First-principles data

Crystal, Space group, System, Method, Remark, Result
monoclinic SnRuLa4, C2/c, "Ca_La center (next to 8 La, 2 Ru and 2 Sn), 1/16 substitution", DFT (PBEsol), "doubtful: the cells may differ in a second way, such as a distortion that only some of them made, so their differences needn't come from the stated change", energy of substitution 0.12 eV
triclinic Zn10Cu2Mg, P-1, "Pt_Cu center (site 2 of 2), 1/4 substitution", HSE06 hybrid DFT, -, energy of substitution -1.56 eV
rhombohedral Ge5Si4C(11-20), R3m, 7.6 Å thick layer, mBEEF, doubtful: it includes the strain energy of another functional's geometry, surface energy 1.01 J m-2
tetragonal FeYSi, P4/nmm, -, AM05, -, electronic density of states near the Fermi level (within about 0.2 eV) 0.968 states/eV per atom